Simulation summary

- fluorinated monoclinic HfO2(001), with 7.6 bridging F per nm², F atom (bonded to C, and to Hf of the surface) of intact adsorbed hexafluoroacetylacetone (enol), coverage 0.95 per nm²: r²SCAN ΔSCF on r²SCAN+rVV10 geometries (remark: its lab check passed, but had no case like this; one of several forms of this termination; the surface is metastable, as it has a lower form; at best metastable, as a reacted form is lower) core-level F 1s binding energy (from the vacuum level of the adsorbate-free surface, calibrated to one measured line) 694.07 eV